Calculated properties

formula; space group; system; method; remark; result
hexagonal gallium mononitride; -; Mn_Ga-Cd_Ga, charge +1, spin 1, about Cs symmetry, nucleus: Ga with 4 N at 1.92 to 2.02 Å, 3.19 Å from the atom with the most spin, mean of 2 alike; HSE; the isotropic part lacks core polarization; "gallium-69 hyperfine parameter along the principal axis of weakest coupling 25.6 MHz; gallium-69 hyperfine parameter along the principal axis of second-strongest coupling 25.9 MHz; largest-magnitude principal value of the ⁶⁹Ga hyperfine tensor 31.5 MHz"
Cu substituting for Si at the coincidence interface of tetragonal MoSi2(110) with O-terminated α-quartz SiO2(0001); -; preferred site, area per solute 1.59 nm², surface cell ratio 9:7, relative rotation 19°, residual SiO2 strain 4.4% / 4%; r²SCAN; "an idealized interface, with no sites tried inside the SiO2; the partner has distorted"; "shortest Cu–Si interatomic distance involving the solute 2.35 Å; shortest Cu–Mo interatomic distance involving the solute 2.57 Å; shortest Cu–O interatomic distance involving the solute 3.18 Å; Bader charge of solute Cu -0.23 e; V_Voronoi of the Cu solute 16.1 Å^3"
inward P diffusion at Rh(100); -; P coverage 1.7 nm⁻², inward, lowest-energy surface site → lowest-energy site at 2.15–4.3 Å depth; r²SCAN+rVV10 on rescaled rev-vdW-DF2 geometries; "not checked against measurements; the saddle leads to a state with a displaced host atom"; overall classical barrier height (ZPE excluded) 3.63 eV
gas-phase dissociative electron attachment e⁻ + MoO2(NEtMe) → MoO2 + NEtMe⁻; -; -; CCSD(T)//ωB97X-D3(BJ); "not checked against measurements; some of this molecule's thresholds have a large triples correction"; thermochemical reaction threshold ΔE(0 K) 3.43 eV
In-Ga-Zn oxide (amorphous, 2:1:3 metal atomic ratio); -; "O atom (bonded to 1 In, 1 Ga and 2 Zn; 3.76 Å from the defect) at an O vacancy with two H 3.6 and 3.9 Å away (charge +2; as one H on metal and a hydroxyl; the missing O was bonded to 1 In and 3 Zn; the metals nearest to the vacant site are Zn at 1.7 Å, Zn at 2.2 Å, Zn at 2.2 Å, In at 2.5 Å and Zn at 3.0 Å)"; r²SCAN; "such values missed their lab check; a learned potential made the glass"; "C_Q (e²qQ/h) of ¹⁷O 1.84 MHz; electric-field-gradient (EFG) asymmetry η 0.56"
tantalum heminitride; P-3m1, No. 164; unsupported Ø 1.02 nm nanowire with [0001] axial orientation, made, Ta20N10 per period, 30 atoms in total; RPBE on rescaled r²SCAN geometries; this method missed its lab check on elements' work functions; work function 3.77 eV
CuAu-ordered GaAlAs2; P-4m2, No. 115; K_Al, ordered alloy; DD-RSH-CAM; -; "nearest-neighbour distance d_NN of K (neighbour: As), charge -2 2.89 Å; magnitude of the K displacement from its lattice site for defect charge -2 0.89 Å"
Ti(N(CH3)2)3Cp adsorbed on Si-terminated C54-TiSi2(111) precovered with 4.4 I per nm²; -; 1.82 nm² cell; RPBE//rev-vdW-DF2; "the same calculation in rev-vdW-DF2 missed its lab check on clean surfaces; it binds differently on the clean surface"; adsorption energy difference from the bare surface (positive if weaker) 0.23 eV